Calculated properties

r2SCAN+SOC gives a Zn atom occupying an Al lattice site in AlPtMo3Nb3 (R3) (site fraction 1/4) a DOS near EF (about ±0.4 eV) of 0.997 states/eV per atom. PBEsol predicts that Co substituting for Mo in MoIr3 (P63/mmc) (16.7% Co) has a DOS near EF (about ±0.4 eV) of 0.671 states/eV per atom, a spin polarization ratio near the Fermi energy of -8.71 %, a net magnetic moment of the simulation cell (spin only) of 3.113 μB and a largest on-site spin moment of 1.957 μB. PBEsol gives alpha-Cr2Ti a DOS near EF (about ±0.4 eV) of 0.657 states/eV per atom. PBEsol gives a neutral missing Sc atom in V2Sc2Ge2N (I4/mmm) (supercell size: 35 atoms) a DOS near EF (about ±0.4 eV) of 0.737 states/eV per atom. vdW-DF-C09 predicts that AlAu3Y4 (Pmm2) has a DOS near EF (about ±0.4 eV) of 0.875 states/eV per atom. HSE06 gives neutral antisite Rh on the W sublattice (site 1 of 2) in Rh2IrW (Amm2) (supercell size: 32 atoms) a DOS near EF (about ±0.4 eV) of 0.609 states/eV per atom. vdW-DF2 gives a neutral Y-on-Sc antisite in YSc4 (C2/m) (30-atom cell) a DOS near EF (about ±0.4 eV) of 1.841 states/eV per atom. HSE06 predicts that ZnRh2Y3Mg3 (P31m) has a DOS near EF (about ±0.4 eV) of 0.555 states/eV per atom. r²SCAN predicts that Sc8As3Te3Se (R-3m) has a DOS near EF (about ±0.4 eV) of 0.528 states/eV per atom. HSE06 gives W substituting for Ti in L12 TiIr3 (Pm-3m) (1 in 8) a DOS near EF (about ±0.4 eV) of 0.443 states/eV per atom. LDA gives Sb substituting for As in ScZr2As (Cmcm) (1 in 6) a DOS near EF (about ±0.4 eV) of 0.926 states/eV per atom. GFN1-xTB (tight binding) gives a Bi atom occupying a Nb lattice site in a sheet of niobium(IV) sulfide (site fraction 1/12) a DOS near EF (about ±0.4 eV) of 0.718 states/eV per atom.